With r²SCAN molecular dynamics, we obtain for the recoil ejection of SiBr from the surface of initially bare Si(100), with buckled dimers (p(2×2)), then modified (added HBr: 1.7 per nm²) (kick along the outward normal to the group SiBr as a whole, which has 3 Si-Si bonds to the surface and whose Si lies 2.08 Å below the highest atom, 1.18 nm² cell at 0 K, one trajectory after a recoil of 18.89 eV) a net restoring force F acting on the recoiling SiBr at 72.46 fs of 1.61 eV/Å, a net restoring force F acting on the recoiling SiBr at 84.42 fs of 1.07 eV/Å, a net restoring force F acting on the recoiling SiBr at 96.98 fs of 0.70 eV/Å, a net restoring force F acting on the recoiling SiBr at 110.08 fs of 0.42 eV/Å and a net restoring force F acting on the recoiling SiBr at 123.28 fs of 0.22 eV/Å.